a-Al2O3 on a-Si3N4, Si atom (bonded to 4 N at 1.72 to 1.91 Å; 4.4 Å into the amorphous Si3N4 from the interface) in a stack by r²SCAN ΔSCF on HSE06 geometries (remark: atoms' shifts narrowly missed their lab check; one small model of the interface; the frozen core made Si's shifts 12% too large in test molecules) -> core-level Si 2p binding-energy shift (relative to the mean line inside the amorphous Si3N4) 0.41 eV
pair of neutral B and Re atoms in vacuum, lowest electronic state found, head-on collision, vs. center-of-mass energy by scalar-relativistic Hartree-Fock (remark: not checked against measurements) -> distance of closest approach (at 1000 eV) 0.4175 Å, distance of closest approach (at 3000 eV) 0.2724 Å
4H-SiC (P63mc, No. 186), H-O pair (H_i–O_i), global-minimum configuration found for each charge state by HSE06 (remark: it may have changed its form; not checked against measurements) -> transition level above the valence band top at -2% biaxial strain in the (001) plane (+1/-1) 2.376 eV
bare Ru(0001) surface, ordered monolayer of the phosphonic acid C4H11O3P (R-PO(OH)2 → RPO3* + H2, R = butyl) by BEEF-vdW on rev-vdW-DF2 geometries (remark: this kind of calculation missed its lab check) -> packing density with the lowest energy per molecule (out of 3.17, 3.97 and 4.54) 3.97 molecules/nm²
atomic O adsorbed on Si0.5Ge0.5(100)-(2×1), with one H on each dimer atom, adsorbate loading of 0.82 per nm² by RPA@PBEsol//r²SCAN+rVV10 (remark: not checked against measurements; one random arrangement of the alloy; a bond of the surface opens) -> adsorption energy (negative if bound) -5.99 eV
hexagonal LuCd2 (P6/mmm, No. 191) by HSE06 (remark: not checked against measurements; the lattice has imaginary phonons at 295 K in one or more functionals) -> product ρλ of resistivity and mean free path (constant mean free path, along a) 13.0 ×10⁻¹⁶ Ω m², product ρλ of resistivity and mean free path (constant mean free path, along c) 7.72 ×10⁻¹⁶ Ω m², product ρλ of resistivity and mean free path (constant mean free path, averaged over directions) 10.6 ×10⁻¹⁶ Ω m²
fluorinated monoclinic HfO2(-111), with 18.3 F per nm², reaction Hf(HCOO)2* + 2 F* → Hf vacancy + HfF2(HCOO)2(g) at a top Hf atom (originally bonded to already come out onto the surface, 6.3 Å from its site, and has 6 F), in a rebuilt form of the surface, 1.31 nm² cell by HSE06-D3(BJ)//r²SCAN+rVV10 (remark: not checked against measurements; the surface has many rebuilt forms, and lower ones may exist; the surface is metastable, as it has a lower form) -> desorption energy of the etch product 3.68 eV
bare Cu(111) versus amorphous SiO2 with 4.1 OH per nm², initial uptake of (cyclopentadienyl)tris(dimethylamido)hafnium after the inhibitor benzotriazole (100 Pa; a full layer wherever it stays), precursor at 10 Pa by transition-state theory on r²SCAN+rVV10 (no better than guessing on published processes) (remark: this method missed its lab check on sticking probabilities; first steps on ideal surfaces, not a film's selectivity; one patch of a glass that a learned potential made; the slab has a lower form; this approach missed its lab check on selectivity; uptake on Cu(111) is rough; uptake on SiO2 is rough) -> log10 of the uptake rate on Cu(111) over that on SiO2 (150 °C) -47.2, log10 of the uptake rate on Cu(111) over that on SiO2 (250 °C) -37.7, log10 of the uptake rate on Cu(111) over that on SiO2 (350 °C) -32.0
SiF3(ads) → SiF2(ads) + F(ads) on Si-terminated tetragonal WSi2(112) by RPBE//rev-vdW-DF2 (remark: not checked against measurements) -> reaction energy (each species adsorbed separately) 0.12 eV
CH3NH adsorbed on Si-terminated IrSi(011) (axes b < a < c) by RPBE//rev-vdW-DF2 (remark: the same calculation in rev-vdW-DF2 missed its lab check) -> formation energy (against CH4(g), NH3(g) and H2(g)) 0.54 eV
reaction SiC* → C* + Si* on Si-terminated Mo3Si(110) by harmonic transition-state theory on RPBE//rev-vdW-DF2 -> log10 of the forward rate constant in s⁻¹ (200 °C) 4.0, log10 of the forward rate constant in s⁻¹ (300 °C) 5.5, log10 of the forward rate constant in s⁻¹ (400 °C) 6.6, log10 of the backward rate constant in s⁻¹ (300 °C, per site at unit coverages) 8.8
gaseous InCl3(NCMe), name: (acetonitrile)trichloroindium by ωB97X-D3(BJ) -> Hirshfeld charge on the In atom 0.57 e, Hirshfeld charge on each Cl atom -0.28 e, Hirshfeld charge on the acetonitrile ligand 0.27 e
a-In-Ga-O (In:Ga = 2:1) containing an O_i defect, site whose q = 0 relaxed structure is a peroxide, In–O distances 2.12 and 2.19 Å to one O and 2.22, 2.25 and 2.35 Å to its partner by DD-PBE0 (remark: a learned potential made the glass; not checked against measurements, and a related check on crystals missed; one site in one model) -> transition level below conduction band (0/-2) 1.09 eV, transition level above valence band (0/-2) 2.23 eV
isolated Ru adatom on Ta(110) by transition-state theory on r²SCAN+rVV10 (remark: this method missed its lab check on barriers) -> rate per path of hopping in the easiest direction (25 °C) 6.3 s⁻¹, rate per path of hopping in the easiest direction (100 °C) 1200 s⁻¹, rate per path of hopping in the easiest direction (250 °C) 510000 s⁻¹, rate per path of hopping in the easiest direction (400 °C) 1.4e+07 s⁻¹
cubic W (Im-3m, No. 229), uniaxial tension along [100] superimposed on a constant hydrostatic pressure of 4 GPa, other stress components relaxed, stress and strain relative to the hydrostatic state by r2SCAN -> true tensile stress (at 1% tensile strain) 4.63 GPa, true tensile stress (at 2.5% tensile strain) 10.9 GPa, true tensile stress (at 5% tensile strain) 19.7 GPa, true tensile stress (at 7.5% tensile strain) 26.5 GPa, true tensile stress (at 10% tensile strain) 30.8 GPa, true tensile stress (at 12.5% tensile strain) 32.5 GPa
orthorhombic ZrO2 (Pca21, No. 29) with 12.5% of its cations replaced by Y, one (001) cation plane being filled before the adjacent one is started, and 3.12% of its O sites left vacant to balance the charge, stress: 0, cell: Zr28Y4O62, polarization switching: homogeneous, path: via tetragonal by HSE06 on r²SCAN+rVV10 geometries (remark: not checked against measurements; the polar phase is strongly distorted; the reversed state isn't stable) -> barrier to reach the tetragonal phase 3.6 meV per formula unit